Ru(0001), with a full layer of H in fcc hollows versus amorphous SiO2 with 4.1 OH per nm², initial uptake of MoCl5 after the inhibitor (dimethylamino)trimethylsilane (100 Pa; a layer with a one-molecule gap in each cell wherever it stays), precursor pressure of 10 Pa; transition-state theory on rev-vdW-DF2//r2SCAN+rVV10 (no better than guessing on published processes) (remark: this method missed its lab check on sticking probabilities; first steps on ideal surfaces, not a film's selectivity; one patch of a glass that a learned potential made; the limits are for a further step that takes 1 s or no time; the slab has a lower form; this approach missed its lab check on selectivity); lower limit of log10 of the uptake rate on H-covered Ru over that on SiO2 (250 °C): -2.9; upper limit of log10 of the uptake rate on H-covered Ru over that on SiO2 (250 °C): 4.4